Computed values

At the HSE06 ΔSCF on r²SCAN+rVV10 geometries level, a surface In atom (bonded to 4 O, and to Cl of the adsorbate; 0.8 Å below the adsorbate-free surface's top heavy atom) beside the adsorbed product of the step HfCl4 → HfCl3* + Cl* on bare bixbyite In2O3(111) (coverage 0.56 per nm²) (remark: its lab check passed, but had no case like this; the product may have lower forms) shows a binding energy offset of the indium 3d5/2 photoemission peak from the substrate's own peak of 0.38 eV.

At the r²SCAN + T-matrix and Boltzmann transport level, In on Be's site in wurtzite BeO (P63mc) (charge -1, no free-carrier scattering, 1e20 defects/cm³, averaged over directions) (remark: this method missed its lab check on dopants that give free carriers; the defect's scattering is probably a little low) shows a κ_lat at 300 K with boundary scattering (L = 20 nm) of 35.6 W/mK, a κ_lat at 300 K with boundary scattering (L = 100 nm) of 63.1 W/mK and a κ_lat at 300 K with boundary scattering (L = 1000 nm) of 84.4 W/mK.